First-principles data

When tetragonal magnesium rhodium silicide MgRh2Si in P4/mmm, No. 123 is calculated with DFT-LDA, the electronic density of states near the Fermi level (within about 0.4 eV) is 0.352 states/eV per atom.
When a slab cut parallel to the (101) plane of intermetallic V8Pt (thickness ≈ 11 Å, indexed as {310} in the underlying cubic cell, Cr substituted for the outermost V) is calculated with DFT (PBEsol), the electronic density of states near the Fermi level (within about 0.2 eV) is 1.113 states/eV per atom, the spin polarization near E_F is 2.25 % and the largest atomic spin magnetic moment is 1.500 Bohr magnetons.
When a neutral As vacancy (site 3 of 6) in In7As6Sb in P1 (28-atom cell, from the pure elements) is calculated with r2SCAN meta-GGA, the formation energy is 2.71 eV.
We ran r²SCAN+rVV10+SOC on tetragonal intermetallic Sc5Pt4Sn(110) in P4/mmm, No. 123 (film thickness 9.2 Å) and found that its electronic density of states near the Fermi level (within about 0.2 eV) is 0.443 states/eV per atom.
We ran PBE0 on the point defect Te_{Br} (1-fold site) in orthorhombic magnesium indium bromide MgInBr3 in Pnma, No. 62 (8.33% Te doping) (remark: doubtful) and found that its total spin magnetic moment of the cell is 0.333 Bohr magnetons and its largest atomic spin magnetic moment is 0.219 Bohr magnetons.
When the (100) surface of TaNbWSi6 in Fmm2 (9.2 Å film) is calculated with r²SCAN+D3(BJ)-ATM, the surface energy γ is 2.44 J m⁻².
We ran EV93 on monoclinic Br1 Rh1 Te1 in P21/m, No. 11 (remark: doubtful) and found that its harmonic mean of the directional hole effective masses is 0.386 m_0.
We ran DFT-LDA on tetragonal intermetallic SrPd2GaSn(100) in P4/nmm, No. 129 (film thickness 9.2 Å) and found that its electronic density of states near the Fermi level (within about 0.2 eV) is 0.624 states/eV per atom.
When B substituting for Cu in MgCu2SiSe4 in Pmn21 (1 in 8) is calculated with r2SCAN meta-GGA, the substitution energy E_sub is 3.37 eV.
We ran r2SCAN meta-GGA on Ge substituting for Sb in BiSbAs2 in R3m (1 in 7) and found that its electronic density of states near the Fermi level (within about 0.4 eV) is 0.156 states/eV per atom.
We ran DFT-LDA on the (100) surface of TaP in I41md (9.9 Å film) (remark: doubtful: it includes the strain energy of another functional's geometry) and found that its surface energy γ is 3.16 J m⁻².
When the neutral point defect Cs_{i} in tetragonal cesium bismuth chloride Cs2BiCl5 in I4mm, No. 107 (32 atoms per supercell) is calculated with DFT (PBEsol), the calculated largest gap near E_F is 2.541 eV and the calculated E_gap (HOMO-LUMO) is 0.480 eV.
We ran MEAM (force field) on the (001) surface of MnCo2 in Cmcm (7.8 Å film) and found that its surface energy γ is 1.72 J m⁻².
When the (001) surface of Au2Al in Pnma (13.3 Å film) is calculated with DFT-LDA (remark: doubtful: it includes the strain energy of another functional's geometry), the surface energy γ is 1.64 J m⁻².
When MgZn3Ge2Si2O12 in P1 is calculated with revTPSS (remark: doubtful), the harmonic mean of the directional hole effective masses is 2.982 m_0.
When the neutral point defect V_{Pd} in orthorhombic radium palladium oxide RaPdO2 in Cmcm, No. 63 (32 atoms per supercell) is calculated with DFT-LDA (remark: doubtful: the moment doesn't fit the electron count, so bands are partly filled on this k-mesh), the total spin magnetic moment of the cell is 1.24 Bohr magnetons and the largest atomic spin magnetic moment is 0.243 Bohr magnetons.
When tetragonal intermetallic Zr2Ni2Sn(100) in P42/mnm, No. 136 (film thickness 7.0 Å) is calculated with DFT (PBEsol), the electronic density of states near the Fermi level (within about 0.2 eV) is 0.877 states/eV per atom.
When a nanosheet of monoclinic calcium mercury bromide Ca2HgBr6 in C2/m, No. 12 (2L) is calculated with HSE12s+SOC, the electron affinity is 4.62 eV.
When cubic iridium rhodium zinc silicide IrRhZnSi in F-43m, No. 216 is calculated with PET-MAD-S 1.6 (machine-learned potential) (remark: without LO-TO splitting), the top zone-centre optical mode is 262 cm^-1.
We ran DFT (PBEsol) on a neutral Se vacancy (next to 3 Bi) in a sheet of BiAsSe3 (45-atom cell) (remark: doubtful) and found that its ionization potential (IP) is 5.35 eV.
When orthorhombic intermetallic MgPt4NiPd3 in Fmm2, No. 42 is calculated with EAM (force field), the arithmetic mean of the Voigt and Reuss shear moduli is 54.38 GPa, the aggregate Young's modulus Y (VRH) is 149.5 GPa, the Γ-point frequency of the computational cell's topmost phonon branch is 385.2 cm^-1, the ΔH_mix relative to MgPt4Pd4 (I4/mmm) and MgPt4Ni4 (I4/mmm) is 5.788 meV atom⁻¹, the ν_H is 0.374 and the polycrystalline longitudinal sound velocity is 4.290 km s⁻¹.
We ran DFT (PBEsol) on the (10-11) surface of Rh4Cu in R-3m (4.6 Å film) and found that its vacuum work function is 5.07 eV.
When the point defect Sn_{In} (site 1 of 2) in orthorhombic indium aluminum phosphide In2AlP3 in C2221, No. 20 (substitution level 1/8) is calculated with PET-OMat-S (machine-learned potential), the substitution energy E_sub is 0.73 eV.
When the point defect In_{Bi} (9-fold site) in tetragonal lanthanum bismuth nitride La7Bi3N2 in I4/mmm, No. 139 (substitution level 1/6) is calculated with r²SCAN-L, the electronic density of states near the Fermi level (within about 0.4 eV) is 0.784 states/eV per atom.
When rhombohedral Ba4 Br3 Cd4 Cl1 P4 in R3m, No. 160 is calculated with PET-MAD-S 1.6+D3(BJ) (machine-learned potential), the enthalpy of formation is -1.35 eV per atom.
When rhombohedral titanium rhodium nickel antimonide Ti2RhNiSb2 in R3m, No. 160 is calculated with HISS, the electronic density of states near the Fermi level (within about 0.4 eV) is 0.422 states/eV per atom.
We ran r2SCAN meta-GGA on In3Ga4P3As4 in R3m and found that its lattice parameter a is 4.073 Å and its length of lattice vector c is 70.24 Å.
When the (010) surface of Ta2VO6 in C2/m (7.4 Å film) is calculated with TM (remark: doubtful: it includes the strain energy of another functional's geometry), the surface energy γ is 1.14 J m⁻².
When the point defect Cd_{Cu} in cubic intermetallic RhNiCuZn in F-43m, No. 216 (substitution level 1/8) is calculated with PBEsol+DMFT, the largest lasting magnetic moment of any d shell in the paramagnetic regime is 0.322 Bohr magnetons and the instantaneous d-shell moment (maximum over sites) is 1.079 Bohr magnetons.
When CsGaO2 in C2/m is calculated with r2SCAN meta-GGA, the harmonic mean of the directional hole effective masses is 0.896 m_0, the arithmetic mean of the Voigt and Reuss shear moduli is 46.50 GPa, the aggregate Young's modulus Y (VRH) is 122.5 GPa, the ν_H is 0.317, the polycrystalline longitudinal sound velocity is 5.136 km s⁻¹ and the speed of sound (shear waves, polycrystal) is 2.658 km s⁻¹.
We ran HSE06 hybrid DFT on the neutral point defect V_{S} (3-fold site) in a sheet of S1 Sb2 Te2 (40 atoms per supercell) (remark: doubtful: the cells may differ in a second way, such as a distortion that only some of them made, so their differences needn't come from the stated change) and found that its electron affinity is 4.18 eV.
When the (101) surface of Hf5Rh4Zn in P4/mmm (12.9 Å film) is calculated with DFT (PBEsol), the vacuum work function is 4.25 eV.